First-principles data

Calculations on a two-dimensional (2D) nanosheet of MoSe₂ (molybdenum(IV) selenide) (+0.5% uniaxial strain along the shortest lattice vector) with GFN1-xTB (tight binding) yield a total energy per atom referenced to zero strain of 0.188 meV atom⁻¹ and a 2D uniaxial stress σ (positive in tension) of 0.364 N/m.

With DFT-LDA, we obtain for Ge3Si in P3m1 (-0.5% uniaxial strain along [0001]) a total energy per atom referenced to zero strain of 0.308 meV atom⁻¹ and a uniaxial stress (+ tensile, − compressive) of -0.936 GPa.

With DFT (PBE), we obtain for MgZn2O3 in P3m1 (+2.25% biaxial strain in the (0001) plane) a total energy per atom referenced to zero strain of 7.442 meV atom⁻¹ and a mean in-plane stress (negative in compression) of 4.218 GPa.

With MACE-MPA-0 (machine-learned potential), we obtain for a sheet of Hf2SSe2Te (-0.8% biaxial strain in its plane) a total energy per atom referenced to zero strain of 1.109 meV atom⁻¹ and an average in-plane stress σ2D (+ tensile, − compressive) of -0.543 N/m.

With RPBE, we obtain for InGaZnO4 in R3m (+1.5% biaxial strain in the (0001) plane) (remark: doubtful: it includes the strain energy of another functional's geometry) a total energy per atom referenced to zero strain of -0.479 meV atom⁻¹.

With MACE-MPA-0 (machine-learned potential), we obtain for In₂GaAs₂Sb in Imm2 (+1.5% (001) biaxial strain, out-of-plane dimension fixed) a total energy per atom referenced to zero strain of 4.204 meV atom⁻¹ and a mean in-plane stress (negative in compression) of 1.462 GPa.

With PET-MAD-S 1.6 (machine-learned potential), we obtain for In₃Al₃N₅P in P3m1 ((0001) in-plane biaxial strain of +1.5%) a total energy per atom referenced to zero strain of 5.152 meV atom⁻¹ and a mean in-plane stress (negative in compression) of 3.676 GPa.

With PET-MAD-S 1.6 (machine-learned potential), we obtain for Pd₂Na in P6₃/mmc ((0001) in-plane biaxial strain of -1.2%) a total energy per atom referenced to zero strain of 2.865 meV atom⁻¹ and a mean in-plane stress (negative in compression) of -2.224 GPa.

Calculations on ordered CuIn₀.₅Al₀.₅O₂ in C2/m (uniaxially strained by +0.5% along [100]) with SevenNet-0+D3(BJ) (machine-learned potential) yield a total energy per atom referenced to zero strain of 0.256 meV atom⁻¹ and a uniaxial stress (+ tensile, − compressive) of 1.374 GPa.

With DFT (PBEsol), we obtain for Zr₆CoAl₂ in P6̄2m (uniaxially strained by +3% along [112̄0]) a total energy per atom referenced to zero strain of 8.003 meV atom⁻¹ and a uniaxial stress (+ tensile, − compressive) of 4.352 GPa.

Calculations on defect chalcopyrite cadmium selenogallate (+4.5% (001) biaxial strain, out-of-plane dimension fixed) with DFT-LDA yield a total energy per atom referenced to zero strain of 24.22 meV atom⁻¹ and a mean in-plane stress (negative in compression) of 3.182 GPa.

With DFT (PBE), we obtain for Li₂ZnOSe in P4/mmm (uniaxially strained by -1.2% along [100]) a total energy per atom referenced to zero strain of 0.666 meV atom⁻¹ and a uniaxial stress (+ tensile, − compressive) of -1.251 GPa.

Calculations on SrPbZr2O6 in I-42m (+2% uniaxial strain along [100]) with SevenNet-0 (machine-learned potential) yield a total energy per atom referenced to zero strain of 3.048 meV atom⁻¹ and a uniaxial stress (+ tensile, − compressive) of 3.402 GPa.

Calculations on Mn3AuZn2 in Cmmm (+1.6% uniaxial strain along [001]) with MACE-MPA-0 (machine-learned potential) yield a total energy per atom referenced to zero strain of 0.629 meV atom⁻¹ and a uniaxial stress (+ tensile, − compressive) of 0.867 GPa.

With CHGNet 0.3.0 (machine-learned potential), we obtain for a two-dimensional (2D) nanosheet of W₂MoS₅Se (-1% uniaxial strain along the shortest lattice vector) a total energy per atom referenced to zero strain of 0.648 meV atom⁻¹ and a 2D uniaxial stress σ (positive in tension) of -0.710 N/m.

Calculations on LiOH (anhydrous lithium hydroxide) in P4/nmm (uniaxially strained by +0.75% along [100]) with PBE+D3 yield a total energy per atom referenced to zero strain of 0.093 meV atom⁻¹ and a uniaxial stress (+ tensile, − compressive) of 0.466 GPa.

With PET-OMat-S (machine-learned potential), we obtain for HfMoN₂ in P3̄m1 ((0001) in-plane biaxial strain of -1.5%) a total energy per atom referenced to zero strain of 5.410 meV atom⁻¹ and a mean in-plane stress (negative in compression) of -5.263 GPa.

Calculations on rock-salt lanthanum monoarsenide in Fm3̄m ((001) in-plane biaxial strain of -1%) with MACE-MPA-0 (machine-learned potential) yield a total energy per atom referenced to zero strain of 3.079 meV atom⁻¹ and a mean in-plane stress (negative in compression) of -1.689 GPa.

Calculations on PbZrO3 in Amm2 (+3% biaxial strain in the (100) plane, other dimensions held) with DFT (PBEsol) yield a total energy per atom referenced to zero strain of 21.30 meV atom⁻¹ and a mean in-plane stress (negative in compression) of 7.066 GPa.

With MACE-MPA-0 (machine-learned potential), we obtain for Al₄NPAs₂ in Cm (+3% (001) biaxial strain, out-of-plane dimension fixed) a total energy per atom referenced to zero strain of 18.54 meV atom⁻¹ and a mean in-plane stress (negative in compression) of 4.899 GPa.

With SevenNet-l3i5 (machine-learned potential), we obtain for Pt₄PbBi₂Sb in Pmm2 ((001) in-plane biaxial strain of -1.5%) a total energy per atom referenced to zero strain of 4.098 meV atom⁻¹ and a mean in-plane stress (negative in compression) of -1.941 GPa.

With MACE-MPA-0 (machine-learned potential), we obtain for MnFe₂ in C2/m (uniaxially strained by +2.4% along [001]) a total energy per atom referenced to zero strain of 4.385 meV atom⁻¹ and a uniaxial stress (+ tensile, − compressive) of 5.130 GPa.

Calculations on CrNbO₄ (chromium orthoniobate) in Cmmm (uniaxially strained by +1.5% along [010]) with MACE-MPA-0 (machine-learned potential) yield a total energy per atom referenced to zero strain of 2.349 meV atom⁻¹ and a uniaxial stress (+ tensile, − compressive) of 4.352 GPa.

With SevenNet-0 (machine-learned potential), we obtain for ordered Al₀.₂₅In₀.₇₅As in P4̄3m (shear strain of +1.5% between the [110] and [001] directions) a total energy per atom referenced to zero strain of 0.481 meV atom⁻¹ and a shear component of the stress tensor of 0.369 GPa.

With DFT (PBEsol), we obtain for ordered Cd₀.₅Zn₀.₅Se₀.₅Te₀.₅ in P3m1 (+1% (0001) biaxial strain, out-of-plane dimension fixed) a total energy per atom referenced to zero strain of 1.476 meV atom⁻¹ and a mean in-plane stress (negative in compression) of 1.005 GPa.

Calculations on Ga3AlP3As in R3m (+3% biaxial strain in the (0001) plane) with DFT (PBEsol) yield a total energy per atom referenced to zero strain of 19.68 meV atom⁻¹ and a mean in-plane stress (negative in compression) of 4.912 GPa.

Calculations on rock-salt lanthanum monotelluride ((110) in-plane biaxial strain of -0.75%) with PET-OMat-S (machine-learned potential) yield a total energy per atom referenced to zero strain of 0.951 meV atom⁻¹ and a mean in-plane stress (negative in compression) of -0.611 GPa.

Calculations on PbSiGe₂ in R3m (-3% (112̄0) biaxial strain, out-of-plane dimension fixed) with PET-OMAD-S (machine-learned potential) yield a total energy per atom referenced to zero strain of 18.71 meV atom⁻¹ and a mean in-plane stress (negative in compression) of -4.076 GPa.

With CHGNet 0.3.0 (machine-learned potential), we obtain for NaLaZr₂O₆ in Pmma ((010) in-plane biaxial strain of +1.2%) a total energy per atom referenced to zero strain of 3.065 meV atom⁻¹ and a mean in-plane stress (negative in compression) of 2.954 GPa.

Calculations on ordered CdS₀.₂₅Se₀.₅Te₀.₂₅ in P3m1 ((0001) in-plane biaxial strain of +1.5%) with PET-OMat-S (machine-learned potential) yield a total energy per atom referenced to zero strain of 3.153 meV atom⁻¹ and a mean in-plane stress (negative in compression) of 1.065 GPa.

With Stillinger-Weber (force field), we obtain for ordered Hg₀.₂Cd₀.₄Zn₀.₄S in R3m ((0001) in-plane biaxial strain of +2%) a total energy per atom referenced to zero strain of 8.089 meV atom⁻¹ and a mean in-plane stress (negative in compression) of 2.771 GPa.

With DFT (PBE), we obtain for half-Heusler yttrium platinum antimonide ((001) in-plane biaxial strain of -2%) a total energy per atom referenced to zero strain of 10.75 meV atom⁻¹ and a mean in-plane stress (negative in compression) of -3.633 GPa.